Calculated properties

Crystal & Space group & System & Method & Remark & Result \\
\hline
purple gold & Fm$\bar{3}$m & freestanding NW (wire axis ∥ [100], D = 0.59 nm), 9 atoms/cell, cell formula Al$_{6}$Au$_{3}$ & PBEsol on rescaled r²SCAN geometries & not checked against measurements; partly reconstructed from the ideal cut; run without spin, though it may be magnetic & energy ΔE above the bulk crystalline phase (T = 0 K) 1.101 eV atom⁻¹; effective surface energy γ$_{eff}$ at 0 K (excess energy per nominal area) 1.44 J/m2 \\
ScAl & Pm$\bar{3}$m & freestanding NW (wire axis ∥ [110], D = 1.01 nm), 20 atoms/cell, cell formula Al$_{10}$Sc$_{10}$ & RPBE on rescaled r²SCAN geometries & not checked against measurements & energy ΔE above the bulk crystalline phase (T = 0 K) 0.659 eV atom⁻¹; effective surface energy γ$_{eff}$ at 0 K (excess energy per nominal area) 1.36 J/m2 \\
TiN & Fm-3m & free-standing 1.84 nm diameter [110] nanowire, 84 atoms per repeat, as Ti42N42 & RPBE on rescaled r²SCAN geometries & not checked against measurements & energy ΔE above the bulk crystalline phase (T = 0 K) 0.288 eV atom⁻¹; effective surface energy γ$_{eff}$ at 0 K (excess energy per nominal area) 2.19 J/m2 \\
palladium monosilicide & Pnma & freestanding NW (wire axis ∥ [100], D = 0.45 nm), 6 atoms/cell, cell formula Pd$_{3}$Si$_{3}$ & RPBE on rescaled r²SCAN geometries & not checked against measurements; partly reconstructed from the ideal cut & energy ΔE above the bulk crystalline phase (T = 0 K) 1.015 eV atom⁻¹; effective surface energy γ$_{eff}$ at 0 K (excess energy per nominal area) 1.21 J/m2 \\
cobalt aluminide & Pm$\bar{3}$m & freestanding NW (wire axis ∥ [111], D = 1.47 nm), 74 atoms/cell, cell formula Al$_{37}$Co$_{37}$ & r²SCAN on rescaled PBEsol geometries & not checked against measurements & energy ΔE above the bulk crystalline phase (T = 0 K) 0.492 eV atom⁻¹; effective surface energy γ$_{eff}$ at 0 K (excess energy per nominal area) 2.58 J/m2 \\
iridium monosilicide & Pnma & freestanding (101) thin film (t = 1.66 nm), 24 atomic layers, Ir termination top and bottom, bulk-truncated d$_{12}$(Ir–Si) = 0.21 Å & PBEsol on rescaled r²SCAN geometries & not checked against measurements & energy ΔE above the bulk crystalline phase (T = 0 K) 0.268 eV atom⁻¹; effective surface energy γ$_{eff}$ at 0 K (excess energy per nominal area) 2.54 J/m2 \\
platinum dialuminide & Fm$\bar{3}$m & freestanding NW (wire axis ∥ [100], D = 0.47 nm), 6 atoms/cell, cell formula Al$_{4}$Pt$_{2}$ & r2SCAN & not checked against measurements & energy ΔE above the bulk crystalline phase (T = 0 K) 1.551 eV atom⁻¹; effective surface energy γ$_{eff}$ at 0 K (excess energy per nominal area) 1.71 J/m2 \\
niobium metal & Im$\bar{3}$m & freestanding NW (wire axis ∥ [100], D = 0.46 nm), 3-atom repeat unit & RPBE on rescaled r²SCAN geometries & not checked against measurements & energy ΔE above the bulk crystalline phase (T = 0 K) 2.230 eV atom⁻¹; effective surface energy γ$_{eff}$ at 0 K (excess energy per nominal area) 2.21 J/m2 \\
Mo$_{3}$Al & Pm$\bar{3}$n & freestanding (100) thin film (t = 1.18 nm), 9 atomic layers thick, with two Al/Mo-terminated surfaces & r2SCAN & not checked against measurements & per-atom excess energy E$_{exc}$ vs. bulk (0 K, extra atoms vs. Al metal) 0.440 eV atom⁻¹; nominal-area surface energy γ (0 K, excess atoms at the chemical potential of bulk Al metal) 2.73 J/m2 \\